Computed values

- monoclinic ZrO₂, selenium-for-oxygen substitution (SeO), O site in a shell of 4 Zr, mean radius 2.21 Å, charge states +5 and +4 with net moments of 1 μB and 0 μB respectively: r²SCAN (remark: it has rearranged away from the named sites; one charge is never the lowest (negative U); an unsure charge correction; one charge would lose its carrier to a band; the host also self-traps holes; such barriers missed their lab check, and real ones can be far lower) classical barrier to hole trapping by the defect in charge state +4, from configuration-coordinate curves 0.37 eV
- Al(N(CH3)2)Cl2 adsorbed on Al-terminated NiAl(100): rev-vdW-DF2 shortest bond between an Al atom of the adsorbate and an Al atom of the surface 2.51 Å, d(N_ads–Al_surf), shortest 2.03 Å, d(Cl_ads–Al_surf), shortest 2.35 Å, Al–N bond length in the adsorbate 2.00 Å, C–N bond length in the adsorbate 1.49 Å, length of the longest Al-Cl bond within the adsorbed species 2.38 Å
- fluorite CaF₂, interstitial indium diffusion, path: the lowest for long-range travel, charge +1: r²SCAN (remark: depends on the cell's size; a rival form or path lies close; not checked against measurements) lowest eigenvalue of the saddle-point elastic dipole tensor relative to the orientation-averaged ground state (positive for lattice expansion) -6.7 eV, second-largest eigenvalue of the migration dipole tensor P_sad − ⟨P_gs⟩, ground state averaged over its orientations, positive sign for dilation -3.0 eV, largest principal value of the saddle-point elastic dipole tensor relative to the orientationally averaged ground-state dipole tensor (positive for lattice expansion) 9.0 eV
- Hf₀.₂₅Zr₀.₇₅O₂ (Pca2₁) doped with Ti at 6.25% of the cation sublattice, 0 GPa, one Zr₂₃Hf₇Ti₂O₆₄ quasirandom supercell, spatially uniform +P to −P switching, tetragonal pathway: GGA-PBEsol (remark: the same calculation in r2SCAN+rVV10 missed its lab check; real films switch at far lower fields) intrinsic coercive field from the maximum slope of the switching path, forward 10.0 MV/cm, intrinsic E_c from the steepest slope of the path (backward) 11.4 MV/cm
- (2×1) Si(100) with Cl on every dimer atom, one each, etch step Cl(g) → Cl (on its neighbour Si), with the surface's C-Si (the named bond) parted (the first reaction of Cl• near the C-Si dimer bond of (*Si)2(*SiCl)CCl; C in place of the reacting Si atom), cell area 1.18 nm²: HSE06-D3(BJ)//r²SCAN+rVV10 (remark: this method missed its lab check on barriers; another bond may react more easily; semilocal DFT tends to lower or remove radicals' barriers; the etchant has already bound at the start; the saddle may be that of another motion) energy barrier referenced to an intermediate 0.73 eV
- reactant complex (RC) for InF₃ + CH₃C(O)OH → In(CH₃C(O)O)F₂ + HF (protolysis, gas phase), spin singlet: r²SCAN-D4//ωB97X-D3(BJ) (remark: not checked against measurements) ΔH(298 K) relative to separated reactants -157.1 kJ/mol
- Al4Sb3As (P-43m), B on Sb's site, an ordered alloy, with the pure elements as reservoirs: HSE (remark: not checked against measurements) defect formation energy with E_F halfway between the VBM and CBM 2.49 eV, stable charge state q at midgap E_F -2 e, defect formation energy at the valence band maximum (q = -2) 3.91 eV
- zinc-blende InP (F4̄3m, no. 216), nitrogen–vacancy defect pair (NP–VIn), defect charge of -3: r²SCAN (remark: such values missed their lab check, which had only other elements; one k-point can split like atoms by about 0.3 eV) In 3d binding-energy shift from the defect-free crystal in the initial-state approximation (average of 3 atoms 2.8 Å from the defect center) -0.86 eV, P 2p binding-energy shift from the defect-free crystal in the initial-state approximation (average of 3 atoms 3.0 Å from the defect center) -1.18 eV, In 3d binding-energy shift from the defect-free crystal in the initial-state approximation (average of 6 atoms 4.3 Å from the defect center) -0.82 eV, P 2p binding-energy shift from the defect-free crystal in the initial-state approximation (average of 3 atoms 5.1 Å from the defect center) -0.66 eV